DFT results

Q: What does r2SCAN+rVV10//rev-vdW-DF2 give for the reaction Mo(C6H6)(CO)3(g) + 3/2 H2O2(g) → Mo(s) + C6H6(g) + 3 CO2(g) + 3/2 H2(g) (remark: this method missed its lab check, putting depositions too far uphill)?
A: The electronic energy change of the reaction, ΔE is -5.22 eV, the Gibbs free energy change at 200 °C for gaseous reactants and products each at 1 bar is -7.13 eV, the Gibbs free energy change at 300 °C for gaseous reactants and products each at 1 bar is -7.47 eV and the Gibbs free energy change at 400 °C for gaseous reactants and products each at 1 bar is -7.81 eV.

Q: What does r2SCAN+rVV10//rev-vdW-DF2 give for the reaction Ru(cymene)(chd)(g) + (CH3)3CNH2(g) → Ru(s) + C6H6(g) + 13/2 C2H4(g) + HCN(g) (chd: 1,3-cyclohexadiene, cymene: p-cymene) (remark: this method missed its lab check, putting depositions too far uphill)?
A: The electronic energy change of the reaction, ΔE is 7.06 eV, the Gibbs free energy change at 200 °C for gaseous reactants and products each at 1 bar is 1.28 eV, the Gibbs free energy change at 300 °C for gaseous reactants and products each at 1 bar is 0.20 eV and the Gibbs free energy change at 400 °C for gaseous reactants and products each at 1 bar is -0.86 eV.